Computed values

r2SCAN+rVV10//rev-vdW-DF2 predicts that the reaction SiCl4* → SiCl3* + Cl* on Mo(111) (remark: the same calculation in rev-vdW-DF2 missed its lab check; it probably has a faster way to split; no saddle, as the path falls straight to the products; a reactant or product has no intact minimum; further bonds break past the saddle) has a peak energy of the proposed reaction pathway with respect to the gaseous reactant of -3.01 eV.